{"compound": "β-Ga2O3", "space_group": "C2/m", "system": "Be on Ga's site next to Ti on Ga's site, charge 0, on the Ga site with 4 O at 1.84 to 1.87 Å and the Ga site with 6 O at 1.94 to 2.08 Å, atom: Ti with 6 O at 1.81 to 2.24 Å, part of the defect", "method": "r²SCAN ΔSCF", "remark": "such values missed their lab check, which had only other elements", "core-level Ti 2p binding-energy shift (relative to Ti on Ga's site at charge +1) [eV]": -0.62, "initial-state part of the Ti 2p shift (relative to Ti on Ga's site at charge +1) [eV]": -0.74, "final-state (screening) part of the Ti 2p shift (relative to Ti on Ga's site at charge +1) [eV]": 0.12}
{"compound": "4H-SiC", "space_group": "P63mc", "system": "Ti on Si's site next to interstitial H, 4H polytype, charge +1, on the Si site with 4 C at 1.88 to 1.89 Å, atom: Ti with 1 H at 1.88 Å, 4 C at 1.96 to 2.15 Å and 3 Si at 2.56 to 2.57 Å, part of the defect", "method": "HSE06 ΔSCF on r²SCAN geometries", "remark": "such values missed their lab check, which had only other elements", "core-level Ti 2p binding-energy shift (relative to Ti on Si's site at charge 0) [eV]": 0.31}
{"compound": "TiN(001)/monoclinic ZrO2(010)/TiN(001) capacitor with excess oxygen (5.5 atoms/nm²)", "system": "Ti atom (bonded to 1 O at 1.98 Å and 5 N at 2.03 to 2.18 Å; 2.9 Å from the defect's centre; in the electrode's outer plane) at N on O's site (0.7 Å outside the electrode's outer plane) in a stack", "method": "LAK ΔSCF on r²SCAN geometries", "remark": "atoms' shifts narrowly missed their lab check; one small model of the interface; includes a wider rearrangement of the stack; atoms move off their sites", "core-level Ti 2p binding-energy shift (relative to the same atom without the defect) [eV]": -0.56}
{"compound": "HfSiO4", "space_group": "I41/amd", "system": "Al on Si's site next to Ti on Hf's site, charge -1, atom: Ti with 8 O at 1.89 to 2.29 Å, part of the defect", "method": "r²SCAN ΔSCF", "remark": "such values missed their lab check, which had only other elements", "core-level Ti 2p binding-energy shift (relative to Ti on Hf's site at charge 0) [eV]": -0.50, "initial-state part of the Ti 2p shift (relative to Ti on Hf's site at charge 0) [eV]": -0.60, "final-state (screening) part of the Ti 2p shift (relative to Ti on Hf's site at charge 0) [eV]": 0.10}
{"compound": "tetragonal STO", "space_group": "#140", "system": "Al substitutional on Ti paired with an O monovacancy (AlTi–VO), charge +1, on the O site with 2 Ti at 1.96 Å and 4 Sr at 2.76 Å, atom: Ti with 5 O at 1.78 to 1.93 Å, 2.1 Å from the defect", "method": "HSE06 ΔSCF on r²SCAN geometries", "remark": "such values missed their lab check, which had only other elements", "core-level Ti 2p binding-energy shift (relative to the perfect crystal) [eV]": -0.38}
{"compound": "beta-Si3N4", "space_group": "P63/m", "system": "Ge on Si's site next to Ti on Si's site, charge 0, atom: Ti with 4 N at 1.87 to 1.89 Å, part of the defect", "method": "r²SCAN ΔSCF", "remark": "such values missed their lab check, which had only other elements", "core-level Ti 2p binding-energy shift (relative to Ti on Si's site at charge 0) [eV]": -0.05, "initial-state part of the Ti 2p shift (relative to Ti on Si's site at charge 0) [eV]": -0.06, "final-state (screening) part of the Ti 2p shift (relative to Ti on Si's site at charge 0) [eV]": 0.01}
{"compound": "amorphous HfO2 and amorphous SiO2 between TiN(001) electrodes with 1.7 more O per nm²", "system": "Ti atom (bonded to 6 N at 2.05 to 2.13 Å; 3.1 Å from the defect's centre; 2.1 Å into the electrode from the electrode's outer plane against the amorphous HfO2) at interstitial H (1.0 Å outside the electrode's outer plane against the amorphous HfO2) in a stack", "method": "r²SCAN ΔSCF", "remark": "atoms' shifts narrowly missed their lab check; one small model of the interface; the stack has a lower, rebuilt form", "core-level Ti 2p binding-energy shift (relative to the same atom without the defect) [eV]": 0.08}
{"compound": "monoclinic HfO2(010) between TiN(001) electrodes with 3.7 more O per nm²", "system": "Ti atom (bonded to 6 N at 1.84 to 2.40 Å; bonded to the added N; 0.3 Å outside the electrode's outer plane) at N on O's site (2.1 Å into the monoclinic HfO2(010) from the electrode's outer plane) in a stack", "method": "PBEsol ΔSCF on r²SCAN geometries", "remark": "atoms' shifts narrowly missed their lab check; one small model of the interface", "core-level Ti 2p binding-energy shift (relative to the same atom without the defect) [eV]": 0.06, "initial-state part of the Ti 2p shift (relative to the same atom without the defect) [eV]": -0.37, "final-state (screening) part of the Ti 2p shift (relative to the same atom without the defect) [eV]": 0.43}